Calculated properties

Within r2SCAN+rVV10, C18H18Br2O10 (P-1) is found to have an average net Bader charge per C atom of 0.42 e, an average net Bader charge per H atom of 0.26 e, an average net Bader charge per O atom of -1.21 e and an average net Bader charge per Br atom of -0.07 e.
Ta2CrRu5B2 (P4/mbm, #127) was studied in DFT-r2SCAN, where its average net Bader charge per Ta atom equals 1.46 e, its average net Bader charge per Cr atom equals 0.82 e, its average net Bader charge per Ru atom equals -0.63 e and its average net Bader charge per B atom equals -0.29 e.
CsHoS2 (R-3m) was studied in r2SCAN+rVV10, where its average net Bader charge per Cs atom equals 0.78 e, its average net Bader charge per Ho atom equals 1.98 e and its average net Bader charge per S atom equals -1.38 e.
Within r2SCAN+U, CaNiH3BP2O10 (C2/c) is found to have an average net Bader charge per Ca atom of 1.68 e, an average net Bader charge per Ni atom of 1.44 e, an average net Bader charge per H atom of 0.63 e, an average net Bader charge per B atom of 2.45 e, an average net Bader charge per P atom of 3.88 e and an average net Bader charge per O atom of -1.52 e.
Mg5ZrPd4 (P4/mmm) was studied in DFT-r2SCAN, where its average net Bader charge per Mg atom equals 1.54 e, its average net Bader charge per Zr atom equals -0.88 e and its average net Bader charge per Pd atom equals -1.70 e.
Within r2SCAN+rVV10, PaHBr2 (P6_3/mmc, #194) is found to have an average net Bader charge per Pa atom of 1.92 e, an average net Bader charge per H atom of -0.62 e and an average net Bader charge per Br atom of -0.65 e.
Within DFT-r2SCAN, Ti2Mo2C3 (C2/m, #12) is found to have an average net Bader charge per Ti atom of 1.49 e, an average net Bader charge per Mo atom of 1.10 e and an average net Bader charge per C atom of -1.72 e.
SrPtGe3 (I4mm, #107) was studied in DFT-r2SCAN, where its average net Bader charge per Sr atom equals 1.42 e, its average net Bader charge per Pt atom equals -1.20 e and its average net Bader charge per Ge atom equals -0.07 e.